First-principles data

We ran CCSD(T)//ωB97X-D3(BJ) on I atom loss from gaseous SiFClI to form SiFCl (remark: not checked against measurements) and found that its 0 K bond dissociation energy is 1.20 eV.

When MoO2(NH3)Cl adsorbed on Mo/N-terminated β-Mo2N(001) is calculated with rev-vdW-DF2 (remark: some starts fell apart, so it may be short-lived), the net QTAIM charge on the adsorbate is -1.04 e, the work function change upon adsorption at one adsorbate per 1.08 nm² is -0.48 eV and the highest harmonic vibrational frequency of the adsorbate is 3432 cm⁻¹.

We ran LAK on r²SCAN geometries on P-doped 4H-SiC (P6₃mc, 1.3×10²¹ cm⁻³, 2.78% of Si sites substituted) (ordered array of neutral impurities on quasi-cubic (k) sites, 4 nearest-neighbor C, pure host's r2SCAN lattice, local symmetry 3m, spin-orbit coupling neglected) (remark: the same calculation in HSE06 missed its lab check; another form is close in energy, and other methods may prefer it) and found that its computed change in the gap between the host-like VBM and CBM on doping is -0.044 eV.

We ran optB88-vdW//rev-vdW-DF2 on CCHC(a) → CHC(a) + C(a) on Rh(111) precovered with 13.9 × 10¹⁴ O atoms/cm² (supercell area of 1.01 nm²) (remark: the same calculation in rev-vdW-DF2 missed its lab check on clean surfaces' barriers; the saddle has no imaginary mode on a rigid slab; the surface itself rearranges; the layer rearranges into a higher form than its reference, and a lower one may exist; the barrier may be too low, as DFT didn't follow the whole path) and found that its transition-state energy relative to that on the clean surface, both referenced to the gas phase is 4.18 eV.